Computed values

With harmonic transition-state theory on rev-vdW-DF2, we obtain for the dissociation of adsorbed SiBr3N(CH3)2 into adsorbed SiBr2N(CH3)2 and adsorbed Br on the Si-terminated (021) surface of C49-TiSi2 (indexed with a < c < b) (remark: this method missed its lab check on barriers) a log10 of the forward rate constant in s⁻¹ at 200 °C of 9.0, a log10 of the forward rate constant in s⁻¹ at 300 °C of 9.6, a log10 of the forward rate constant in s⁻¹ at 400 °C of 10.0, a log10(k_rev/s⁻¹) at 300 °C, per site at unit coverages of -1.4 and a log10 of the fraction of gas-phase collisions with the surface that lead to reaction at 300 °C of -2.7.
Calculations on the surface reaction CCHCHCHCCHO_ads → CCHCHCHC_ads + HCO_ads over Ir(211) with harmonic transition-state theory on rev-vdW-DF2 (remark: this method missed its lab check on barriers) yield a log10 of the forward rate constant in s⁻¹ at 200 °C of 6.0, a log10 of the forward rate constant in s⁻¹ at 300 °C of 7.3, a log10 of the forward rate constant in s⁻¹ at 400 °C of 8.3 and a log10(k_rev/s⁻¹) at 300 °C, per site at unit coverages of 0.8.
Calculations on the formation of surface-bound EtCp and one O adatom from the adsorbed ring species cyclo[C(CH2CH3)(O)CHCHCHCH] on Ru(10-15) with harmonic transition-state theory on RPBE//rev-vdW-DF2 yield a log10 of the forward rate constant in s⁻¹ at 200 °C of 11.0, a log10 of the forward rate constant in s⁻¹ at 300 °C of 11.3, a log10 of the forward rate constant in s⁻¹ at 400 °C of 11.6 and a log10(k_rev/s⁻¹) at 300 °C, per site at unit coverages of -3.7.
Calculations on the elementary step Mo(OH)Cl4* → MoOCl4* + H* on Si-terminated MoSi2(10-11) (hexagonal phase) with harmonic transition-state theory on optB88-vdW//rev-vdW-DF2 (remark: the same calculation in rev-vdW-DF2 missed its lab check on barriers; the surface itself rearranges) yield a log10 of the forward rate constant in s⁻¹ at 200 °C of 4.8, a log10 of the forward rate constant in s⁻¹ at 300 °C of 6.3, a log10 of the forward rate constant in s⁻¹ at 400 °C of 7.3 and a log10(k_rev/s⁻¹) at 300 °C, per site at unit coverages of 1.1.
Calculations on the reaction Al(CH3)* + H* → Al* + CH4* on Al/Ir-terminated IrAl(110) with harmonic transition-state theory on rev-vdW-DF2 (remark: this method missed its lab check on barriers) yield a log10 of the site-normalized forward rate constant in s⁻¹ at unit coverages, 200 °C of -8.8, a log10 of the site-normalized forward rate constant in s⁻¹ at unit coverages, 300 °C of -5.2, a log10 of the site-normalized forward rate constant in s⁻¹ at unit coverages, 400 °C of -2.7 and a log10(k_rev/s⁻¹) at 300 °C, per site at unit coverages of 2.6.
With harmonic transition-state theory on rev-vdW-DF2, we obtain for the elementary step cyclo[CH2CH2CH2CH2CH2CH]* → cyclo[CH2CH2CH2CH2CHCH]* + H* on the Mo(110) surface (remark: this method missed its lab check on barriers) a log10 of the forward rate constant in s⁻¹ at 200 °C of 11.9, a log10 of the forward rate constant in s⁻¹ at 300 °C of 12.0, a log10 of the forward rate constant in s⁻¹ at 400 °C of 12.1 and a log10(k_rev/s⁻¹) at 300 °C, per site at unit coverages of 4.4.
Calculations on the reaction Co(Cp)* → Co* + (Cp)* on Al/Co-terminated CoAl(110) with harmonic transition-state theory on rev-vdW-DF2 (remark: this method missed its lab check on barriers; a much lower path may exist; DFT didn't follow the whole path) yield a log10 of the forward rate constant in s⁻¹ at 200 °C of -1.1, a log10 of the forward rate constant in s⁻¹ at 300 °C of 1.3 and a log10 of the forward rate constant in s⁻¹ at 400 °C of 2.9.
Calculations on CH3C(N)CHO* → CH3C(CH)N* + O* on Cu(111) with harmonic transition-state theory on rev-vdW-DF2 (remark: this method missed its lab check on barriers) yield a log10 of the forward rate constant in s⁻¹ at 200 °C of -8.5, a log10 of the forward rate constant in s⁻¹ at 300 °C of -4.8, a log10 of the forward rate constant in s⁻¹ at 400 °C of -2.2 and a log10(k_rev/s⁻¹) at 300 °C, per site at unit coverages of 3.9.
With harmonic transition-state theory on RPBE//rev-vdW-DF2, we obtain for CH2CC(ads) → CHCC(ads) + H(ads) on Si-terminated PtSi(011) (axes b < a < c) (remark: the barrier may be too low, as DFT didn't follow the whole path) a log10 of the forward rate constant in s⁻¹ at 200 °C of -5.0, a log10 of the forward rate constant in s⁻¹ at 300 °C of -1.9, a log10 of the forward rate constant in s⁻¹ at 400 °C of 0.3 and a log10(k_rev/s⁻¹) at 300 °C, per site at unit coverages of 3.5.
Calculations on the reaction NiCl2* + SiI3* → NiCl* + SiClI3* on the Ni/Si-terminated NiSi(111) surface with harmonic transition-state theory on optB88-vdW//rev-vdW-DF2 (remark: the same calculation in rev-vdW-DF2 missed its lab check on barriers; further bonds break past the saddle) yield a log10 of the site-normalized forward rate constant in s⁻¹ at unit coverages, 200 °C of 2.5, a log10 of the site-normalized forward rate constant in s⁻¹ at unit coverages, 300 °C of 4.4 and a log10 of the site-normalized forward rate constant in s⁻¹ at unit coverages, 400 °C of 5.7.
Calculations on CHCHCHCHCHCH* → CHCHCHCHCHC* + H* on Rh(111) with harmonic transition-state theory on optB88-vdW//rev-vdW-DF2 (remark: the same calculation in rev-vdW-DF2 missed its lab check on barriers) yield a log10 of the forward rate constant in s⁻¹ at 200 °C of 9.1, a log10 of the forward rate constant in s⁻¹ at 300 °C of 9.9, a log10 of the forward rate constant in s⁻¹ at 400 °C of 10.4 and a log10(k_rev/s⁻¹) at 300 °C, per site at unit coverages of 8.0.
Calculations on dissociation of adsorbed CHCCHCCF2 into CCCHCCF2* and H* on Al-terminated θ-CuAl2(001) with harmonic transition-state theory on optB88-vdW//rev-vdW-DF2 (remark: the same calculation in rev-vdW-DF2 missed its lab check on barriers) yield a log10 of the forward rate constant in s⁻¹ at 200 °C of -0.4, a log10 of the forward rate constant in s⁻¹ at 300 °C of 1.9, a log10 of the forward rate constant in s⁻¹ at 400 °C of 3.6, a log10(k_rev/s⁻¹) at 300 °C, per site at unit coverages of 5.2 and a log10 of the fraction of gas-phase collisions with the surface that lead to reaction at 300 °C of 0.0.
Calculations on the fragmentation of surface-bound CCHCHCHCC into surface-bound CHCHCHCC and a carbon adatom on the (001) face of beta-Mo2N terminated by molybdenum and nitrogen with harmonic transition-state theory on RPBE//rev-vdW-DF2 yield a log10 of the forward rate constant in s⁻¹ at 200 °C of 1.0, a log10 of the forward rate constant in s⁻¹ at 300 °C of 3.0, a log10 of the forward rate constant in s⁻¹ at 400 °C of 4.4 and a log10(k_rev/s⁻¹) at 300 °C, per site at unit coverages of -0.6.
With harmonic transition-state theory on RPBE//rev-vdW-DF2, we obtain for HCN(ads) → CH(ads) + N(ads) on Si-terminated IrSi(011) (axes b < a < c) (remark: a much lower path may exist) a log10 of the forward rate constant in s⁻¹ at 200 °C of -12.9, a log10 of the forward rate constant in s⁻¹ at 300 °C of -8.4, a log10 of the forward rate constant in s⁻¹ at 400 °C of -5.2, a log10(k_rev/s⁻¹) at 300 °C, per site at unit coverages of 6.1 and a log10 of the fraction of gas-phase collisions with the surface that lead to reaction at 300 °C of -19.9.
With harmonic transition-state theory on r2SCAN+rVV10//rev-vdW-DF2, we obtain for SiH3Cl* → SiH2Cl* + H* on Ru/Si-terminated RuSi(110) with the CsCl structure (remark: the same calculation in rev-vdW-DF2 missed its lab check on barriers; it probably has a faster way to split) a log10 of the forward rate constant in s⁻¹ at 200 °C of 9.4, a log10 of the forward rate constant in s⁻¹ at 300 °C of 10.1, a log10 of the forward rate constant in s⁻¹ at 400 °C of 10.7, a log10(k_rev/s⁻¹) at 300 °C, per site at unit coverages of 9.9 and a log10 of the fraction of gas-phase collisions with the surface that lead to reaction at 300 °C of 0.0.
With harmonic transition-state theory on optB88-vdW//rev-vdW-DF2, we obtain for AlHF2* → AlF2* + H* on W(110) (remark: the same calculation in rev-vdW-DF2 missed its lab check on barriers) a log10 of the forward rate constant in s⁻¹ at 200 °C of 13.0, a log10 of the forward rate constant in s⁻¹ at 300 °C of 13.1, a log10 of the forward rate constant in s⁻¹ at 400 °C of 13.1, a log10(k_rev/s⁻¹) at 300 °C, per site at unit coverages of 12.6 and a log10 of the fraction of gas-phase collisions with the surface that lead to reaction at 300 °C of 0.0.